Compound & Symmetry & Case & Method & Remark & Result \\
\hline
SiCl₂F on Co/Si-terminated CoSi(100) & - & - & optB88-vdW//rev-vdW-DF2 & the same calculation in rev-vdW-DF2 missed its lab check & E_form using HF, SiH₄, HCl and H₂ gases as references -4.33 eV \\
gas-phase reaction Hf(NEtMe)(OMe)3 → Hf(NEtMe)(OMe)2 + OMe & - & - & ωB97M-V//PBE0-D3(BJ) & not checked against measurements & reaction enthalpy for bond cleavage at 298 K 484.6 kJ/mol; reaction free energy at 298 K and 1 bar 436 kJ/mol; reaction free energy at 500 K and 1 bar 399 kJ/mol; reaction free energy at 700 K and 1 bar 362 kJ/mol \\
D019 ZrNi₃ & - & r2SCAN-relaxed structure & PBEsol + Boltzmann transport with a constant mean free path & not checked against measurements & transverse ordinary magnetoresistance Δρ/ρ0 (three-axis mean, B × mean free path = 100 T·nm) 1.6 %; transverse ordinary magnetoresistance Δρ/ρ0 (three-axis mean, B × mean free path = 1000 T·nm) 50 %; three-axis-averaged longitudinal orbital magnetoresistance at Bλ = 100 T·nm 0.59 %; three-axis-averaged longitudinal orbital magnetoresistance at Bλ = 1000 T·nm 13 % \\
the reaction NiCl2(g) + H2(g) → Ni(s) + 2 HCl(g) & - & - & ωB97M(2) with measured sublimation enthalpies & the same calculation in ωB97M-V missed its lab check & reaction enthalpy at 298 K -1.04 eV \\
gaseous AlCl2(OMe) & - & name: dichloro(methoxo)aluminium & ωB97M-V//ωB97X-D3(BJ) & not checked against measurements & ionization energy without geometry relaxation 11.09 eV; adiabatic ionization potential 10.27 eV; adiabatic EA 0.80 eV; VDE of the anion 2.28 eV \\
breakup of a free Se(CF₃) molecule into atomic selenium and CF₃⁻ on electron capture & - & - & PBE0-D3(BJ)//ωB97X-D3(BJ) & not checked against measurements & Eth (thermochemical, 0 K) 1.10 eV \\
Σ11 (113) symmetric tilt grain boundary about the [11̄0] axis in fluorite CoSi₂, with P substituting for Co & - & solute coverage 1.07 atoms/nm² & LAK + Landauer transport & the same calculation in r2SCAN missed its lab check on pure metals' clean boundaries; may not be converged & additional specific resistance due to the solute -0.080 fΩ m²; areal resistance 1.98 fΩ m²; mean reflection coefficient for electrons 61.1 %; Landauer–Büttiker conductance per unit area 0.3089 ×10¹⁵ S/m² \\
Ru(C₂H₅)(a) → Ru(CH₃CH)(a) + H(a) on the Ru(101̄5) facet & - & - & harmonic transition-state theory on RPBE//rev-vdW-DF2 & - & log₁₀ of the forward rate constant kf (s⁻¹) at 200 °C 10.1; log₁₀ of the forward rate constant kf (s⁻¹) at 300 °C 10.6; log₁₀ of the forward rate constant kf (s⁻¹) at 400 °C 11.0; log10 of the reverse reaction rate per site in s⁻¹ at unit coverages and 300 °C 6.7 \\
diamond cubic Si & Fd-3m & Ni on Si's site, charge -2, spin 1, about C3v symmetry, nucleus: Si with 4 Si at 2.33 to 2.36 Å, 3.75 Å from the atom with the most spin, mean of 3 alike & HSE06 hybrid DFT & the isotropic part lacks core polarization & isotropic HFCC of ²⁹Si -10.4 MHz; anisotropic part b of the silicon-29 hyperfine interaction (where A∥ = a + 2b) -1.45 MHz \\
amorphous SiO₂ surface with an OH density of 4.1 nm⁻² & - & reaction [C4H9O3P]H* + MoOCl4 → [C4H9O3P]MoOCl3* + HCl at a full inhibitor layer of butylphosphonic acid (bound by BuPO3H2 + OH* → PC4H10O3* + H2O; 3.4 per nm²), 1.45 nm² surface unit cell, gas-phase pressure of 10 Pa & transition-state theory on r²SCAN+rVV10 & not checked against measurements; a chelated product may be lower; an unconfirmed saddle; one patch of a glass that a learned potential made; the slab has a lower form; with estimated vibrations & log10 of the site-normalized net reaction rate in s⁻¹ at 250 °C, with competing channels neglected -2.5; log10 of the site-normalized net reaction rate in s⁻¹ at 400 °C, with competing channels neglected -2.0; log10 of the site-normalized net reaction rate in s⁻¹ at 550 °C, with competing channels neglected -1.6 \\
gaseous BaI & - & name: barium monoiodide & PBE0-D3(BJ)//ωB97X-D3(BJ) & not checked against measurements; the neutral has a lower form & ionization energy without geometry relaxation 4.96 eV; adiabatic EA 1.04 eV \\
gas-phase dissociative ionization e⁻ + Cu(acac)(NCMe) → Cu(acac) + MeCN⁺ + 2 e⁻ & - & NCMe: acetonitrile, acac: acetylacetonato & B2GP-PLYP-D3(BJ)//ωB97X-D3(BJ) & not checked against measurements & Eth (thermochemical, 0 K) 13.31 eV \\
the gas-phase dissociative ionization e⁻ + SiCl2(C2H4) → SiCl(C2H4) + Cl⁺ + 2 e⁻ & - & - & ωB97M-V//ωB97X-D3(BJ) & not checked against measurements & Eth (thermochemical, 0 K) 17.53 eV \\
freestanding HfO₂ membrane with (001) faces and 6 cation layers, derived from the antipolar orthorhombic Pbca polymorph & - & orientation given for a 10.0 × 5.2 × 5.0 Å bulk cell, top and bottom each with 2 × (O exchanged for 2 F) per 52 Å² & one-shot HSE06 on r²SCAN+rVV10 orbitals and geometries & not checked against measurements; the k-mesh can miss a band edge & mean ionization potential (IP) of the top and bottom surfaces 9.80 eV; electron affinity referenced to the mean vacuum level of the two surfaces 3.69 eV; computed E_gap (counting any surface states) 6.1 eV \\
TaBr₂ adsorbate on TaSi₂(101̄2), Si-terminated & - & - & rev-vdW-DF2 & - & total net Bader charge summed over the adsorbate atoms 0.17 e; work-function difference between the surface with and without the adsorbate, one adsorbate per 1.53 nm² 0.11 eV; maximum harmonic vibrational wavenumber of the adsorbate 243 cm⁻¹ \\
W & Im-3m & Al on W's site at the 1/2⟨111⟩ 71° mixed dislocation, Burgers vector 1/2⟨111⟩, line along ⟨111⟩, glide plane (110), one defect per 8.2 Å of line & r²SCAN on PBEsol geometries & this method missed its lab check & Eb to the dislocation, positive if attractive 0.69 eV \\
Si₀.₅Ge₀.₅(100) 2×1 with a single Cl bonded to each dimer atom & - & etch step (*Si)GeCl3 + Cl2(g) → *SiCl + GeCl4(g) (Cl2 breaking the last Ge-Si back bond; once the site has reacted with 2 Cl2), Ge site, starting bonds (Å): Cl 2.17, Cl 2.17, Cl 2.17, Si 2.52, cell 1.22 nm² & r²SCAN+rVV10 & includes the strain of a crowded layer; one random arrangement of the alloy & bond distance of the new Si–Cl bond in the final state 2.10 Å \\
gas-phase reaction AlH(CH3)I → AlHI + CH3 & - & - & ωB97M(2)//PBE0-D3(BJ) & not checked against measurements & ΔH_298K of reaction 345.7 kJ/mol \\
zinc-blende indium phosphide & F4̄3m & hydrogen–carbon defect pair (Hᵢ–C_{P}), charge 0, C3v symmetry, local vibrational mode: the 3rd highest of 4, 2-fold degenerate & PBEsol at r²SCAN's lattice & - & vibrational wavenumber in the harmonic approximation using a cell with 64 sites and a single k point 507 cm⁻¹ \\
diamond(111), with one H on each top C atom & - & etch step (*C)3CH + H2O(g) → (*C)3C(OH) + H2(g) (H2O replacing H), 0.88 nm² supercell & r²SCAN+rVV10 & - & zero-point correction to the activation barrier from the adsorbed state -0.30 eV; change in zero-point energy from the separated reactants to the transition state -0.27 eV; zero-point correction to the adsorption energy before reaction 0.02 eV; zero-point energy correction to the reaction energy, from separated reactants to separated products -0.22 eV \\
SiCl₄ on freestanding 1L-MoS₂ & - & molecular adsorption, coverage 0.72 nm⁻² & ωB97M-V//r²SCAN+rVV10 & not checked against measurements & adsorption energy (negative if bound) -0.47 eV \\
fluorite-type niobium dihydride & Fm3̄m & r2SCAN-relaxed structure & r²SCAN + Boltzmann transport with a constant mean free path & this method missed its lab check & ordinary RH at 295 K (low-field limit, negative if electron-like) -1.36 ×10⁻¹⁰ m³/C \\
amorphous In-Ga-Zn oxide (In:Ga:Zn = 1:3:2) & - & Ga atom (bonded to 4 O; 2.95 Å from the defect) at an O vacancy holding one H (charge +1; as H on metal; the missing O was bonded to 2 Ga and 1 Zn; nearest metals Ga at 1.7 Å, Zn at 1.9 Å, Ga at 2.1 Å, Ga at 2.9 Å and In at 3.5 Å) & LAK on r²SCAN geometries & such values missed their lab check; a learned potential made the glass & ⁷¹Ga quadrupolar coupling constant C_Q 10.6 MHz \\
amorphous In-Zn oxide (In:Zn = 1:5) & - & O atom (bonded to 1 In and 3 Zn; 2.93 Å from the defect) at interstitial H (charge -1; as a hydroxyl; nearest metals Zn at 2.3 Å, Zn at 2.4 Å, Zn at 2.4 Å, Zn at 2.5 Å and In at 2.8 Å) & r2SCAN meta-GGA & such values missed their lab check; a learned potential made the glass; it may ionize in a larger cell; metals trap two of the electrons, and in HSE06 such forms are almost never as stable as charge +1 & oxygen-17 quadrupolar coupling C_Q -1.40 MHz; quadrupolar asymmetry parameter ηQ 0.76 \\